{"compound": "YCu2Sb2S2O4", "space_group": "I4/mmm", "method": "DFT-LDA", "DOS near EF (about ±0.4 eV) [states/eV per atom]": 0.295}
{"compound": "Pb6STe5", "space_group": "P-3m1, No. 164", "system": "(10-10) surface, 7.8 Å thick film", "method": "DFT (PBEsol)", "specific surface energy [J/m^2]": 0.42}
{"compound": "PbCd2SeTe2", "space_group": "Cm, No. 8", "system": "(010) surface, 11.3 Å thick film", "method": "PET-OMat-S+D3(BJ) (machine-learned potential)", "specific surface energy [J/m^2]": 0.32}
{"compound": "AlBN2", "space_group": "R3m, No. 160", "system": "(11-20) surface, 8.5 Å thick film", "method": "DFT-LDA", "ionization potential [eV]": 5.33}
{"compound": "CsHIF7", "space_group": "P-1, No. 2", "system": "Tl at the Cs position, substituted fraction x = 1/4", "method": "r²SCAN+SOC", "remark": "doubtful: it includes the strain energy of another functional's geometry", "substitution energy [eV]": 2.83}
{"compound": "Ag3Cu7", "space_group": "P4/mmm, No. 123", "system": "(101) surface, 11.2 Å thick film", "method": "DFT (PBEsol)", "remark": "doubtful", "DOS near EF (about ±0.2 eV) [states/eV per atom]": 0.283}
{"compound": "Fe3Co2Ni", "space_group": "P3m1, No. 156", "method": "DFT (PBEsol)", "remark": "not the ground state", "DOS near EF (about ±0.2 eV) [states/eV per atom]": 1.474, "spin polarization around the Fermi energy [%]": -2.15, "G_VRH [GPa]": 113.7, "Hill-averaged Young's modulus [GPa]": 278.2, "C33 [GPa]": 388.6, "C44 [GPa]": 95.32}
{"compound": "La3Rh2In3", "space_group": "P31m, No. 157", "system": "neutral In interstitial, 24-site supercell, all Δμ = 0 relative to the elemental phases", "method": "PET-OMAD-S (machine-learned potential)", "ΔEf [eV]": -0.20}